| compound | system | method | remark | length of the N-N bond [Å] | largest harmonic vibrational wavenumber with only the defect atoms free to move [1/cm] | avg. Bader charge per atom of that N [e] |
|---|---|---|---|---|---|---|
| an interstitial N2 molecule in amorphous In-Ga oxide (In:Ga = 2:1) | charge 0, as an N2 molecule, with N bonded to In at 2.58 Å, and N bonded to no metal | r2SCAN | a learned potential made the glass | 1.095 | 2373 | -0.04 |
| an interstitial N2 molecule in amorphous In-Ga-Zn oxide (In:Ga:Zn = 1:3:2) | charge 0, as an N2 molecule, with N bonded to no metal, and N bonded to no metal | r2SCAN | a learned potential made the glass | 1.094 | 2393 | -0.04 |
| an interstitial N2 molecule in amorphous InGaZnO4 | charge 0, as an N2 molecule, with N bonded to In at 2.54 Å, and N bonded to no metal | r2SCAN | a learned potential made the glass | 1.099 | 2322 | -0.07 |
| an interstitial N2 molecule in amorphous In-Zn oxide (In:Zn = 1:5) | charge 0, as an N2 molecule, with N bonded to Zn at 2.48 Å, and N bonded to no metal | r2SCAN | a learned potential made the glass | 1.102 | 2296 | -0.07 |
| an interstitial N2 molecule in amorphous Ga-Zn oxide (Ga:Zn = 1:5) | charge 0, as an N2 molecule, with N bonded to no metal, and N bonded to no metal | r2SCAN | a learned potential made the glass | 1.096 | 2368 | -0.05 |
| an interstitial N2 molecule in amorphous In-Zn oxide (In:Zn = 1:3) | charge 0, as an N2 molecule, with N bonded to Zn at 2.23 Å, and N bonded to Zn at 2.38 Å | r2SCAN | a learned potential made the glass | 1.100 | 2304 | -0.08 |
| interstitial N₂ molecule in a-InGaZnO of composition In:Ga:Zn = 3:1:2 | defect charge 0, in molecular form as N₂, without metal–nitrogen bonding | r2SCAN | a learned potential made the glass | 1.095 | 2373 | -0.05 |
| interstitial molecular N₂ in amorphous indium zinc oxide (In:Zn = 5:1) | charge 0, as an N2 molecule, with N bonded to no metal, and N bonded to In at 2.56 Å | r2SCAN | a learned potential made the glass | 1.096 | 2354 | -0.07 |
| interstitial N₂ molecule in a-InGaZnO of composition In:Ga:Zn = 5:1:6 | charge 0, as an N2 molecule, with N bonded to no metal, and N bonded to Zn at 2.32 Å | r2SCAN | a learned potential made the glass | 1.099 | 2316 | -0.08 |
| interstitial molecular N₂ in amorphous indium gallium oxide (In:Ga = 3:1) | defect charge 0, in molecular form as N₂, without metal–nitrogen bonding | r2SCAN | a learned potential made the glass | 1.095 | 2368 | -0.05 |
| interstitial N₂ molecule in a-InGaZnO of composition In:Ga:Zn = 2:2:1 | defect charge 0, in molecular form as N₂, without metal–nitrogen bonding | r2SCAN | a learned potential made the glass | 1.096 | 2365 | -0.05 |
| interstitial N₂ molecule in a-InGaZnO of composition In:Ga:Zn = 1:1:4 | charge 0, as an N2 molecule, with N bonded to Zn at 2.34 Å, and N bonded to no metal | r2SCAN | a learned potential made the glass | 1.095 | 2375 | -0.04 |
| interstitial N₂ molecule in a-InGaZnO of composition In:Ga:Zn = 1:2:1 | defect charge 0, in molecular form as N₂, without metal–nitrogen bonding | r2SCAN | a learned potential made the glass | 1.094 | 2392 | -0.03 |
| interstitial N₂ molecule in a-InGaZnO of composition In:Ga:Zn = 5:1:3 | charge 0, as an N2 molecule, with N bonded to Zn at 2.18 Å, and N bonded to In at 2.53 Å | r2SCAN | a learned potential made the glass | 1.100 | 2304 | -0.09 |
| interstitial N₂ molecule in In₂O₃ (amorphous) | charge 0, as an N2 molecule, with N bonded to In at 2.60 Å, and N bonded to no metal | r2SCAN | a learned potential made the glass | 1.098 | 2332 | -0.06 |
| interstitial molecular N₂ in amorphous gallium zinc oxide (Ga:Zn = 5:1) | defect charge 0, in molecular form as N₂, without metal–nitrogen bonding | r2SCAN | a learned potential made the glass | 1.092 | 2408 | -0.04 |